DFT results

| crystal | symmetry | functional | theoretical E$_{g}$ [eV] |
|---|---|---|---|
| K$_{3}$GaH$_{2}$F$_{4}$ | C2/m | B3PW91 | 7.49 |